{"compound": "orthorhombic Pd₃Pt₅", "space_group": "Amm2", "method": "DFT (PBEsol)", "vt (polycrystal) [km/s]": 1.825, "Debye characteristic temperature from elastic data [K]": 249.6}
{"compound": "NbVAu2", "space_group": "P4/mmm", "system": "-1.5% biaxial strain in the (110) plane", "method": "DFT (r2SCAN)", "softest optical mode frequency at q = 0 (negative if unstable) [1/cm]": 79.81}
{"compound": "FeRuIr6", "space_group": "Cmmm", "method": "HISS", "remark": "not the ground state", "calculated band gap [eV]": 0.00}
{"compound": "In3Al2P4Sb", "space_group": "Imm2", "method": "DFT (r2SCAN)", "enthalpy of formation [eV per atom]": -0.42}
{"compound": "Zn5S2SeTe2", "space_group": "Cm", "system": "+2% biaxial strain in the (001) plane", "method": "DFT (PBEsol)", "remark": "without LO-TO splitting", "maximum zone-center phonon frequency (no LO-TO splitting) [1/cm]": 303}
{"compound": "monoclinic PdAu₄Sn", "space_group": "C2/m", "system": "+1.5% biaxial strain parallel to (010)", "method": "SevenNet-l3i5 (machine-learned potential)", "softest optical mode frequency at q = 0 (negative if unstable) [1/cm]": 33.68}
{"compound": "orthorhombic VAl", "space_group": "Cmcm", "method": "DFT (PBEsol)", "electronic DOS in a window of about ±0.2 eV centered on the Fermi energy [states/eV per atom]": 0.673, "avg. Fermi velocity vF [10⁵ m/s]": 3.033, "relative energy vs. the Cmmm polymorph [meV/atom]": 98.44}
{"compound": "half-Heusler TiNiGe", "space_group": "F-43m", "method": "DFT (LDA)", "calculated band gap [eV]": 0.70}
{"compound": "monoclinic CsAg₂Cl₂I", "space_group": "P2₁/m", "method": "MACE-MPA-0 (machine-learned potential)", "Hill shear modulus [GPa]": 3.36, "E_VRH [GPa]": 8.86, "polycrystalline Poisson's ratio ν (Hill average)": 0.319, "longitudinal wave velocity of the polycrystalline aggregate [km/s]": 1.738, "vt (polycrystal) [km/s]": 0.895, "Debye characteristic temperature from elastic data [K]": 90.31}
{"compound": "ThTlInF6", "space_group": "P-6", "method": "SCAN+rVV10", "enthalpy of formation [eV per atom]": -3.31}
{"compound": "monoclinic Na₂Ga₂TeSe₃", "space_group": "C2", "method": "DFT (PBEsol)", "vt (polycrystal) [km/s]": 1.263, "Debye characteristic temperature from elastic data [K]": 140.6}
{"compound": "cubic Cr₂Pt", "space_group": "Fd3̄m", "method": "DFT (LDA)", "bulk modulus [GPa]": 304}
{"compound": "Ag4I3Cl", "space_group": "Pm-3m", "method": "DFT (LDA)", "Debye characteristic temperature from elastic data [K]": 168.2}
{"compound": "tetragonal NiPt", "space_group": "P4/mmm", "system": "in the unit cell of RuPt", "method": "AM05", "remark": "without LO-TO splitting", "maximum zone-center phonon frequency (no LO-TO splitting) [1/cm]": 161}
{"compound": "In3PSb2", "space_group": "Pmm2", "method": "DFT (PBEsol)", "cell volume per atom [Å³ per atom]": 31.3}
{"compound": "rhombohedral Sc₃AlO₆", "space_group": "R3̄", "method": "r²SCAN+D3(BJ)", "remark": "without LO-TO splitting", "maximum zone-center phonon frequency (no LO-TO splitting) [1/cm]": 717}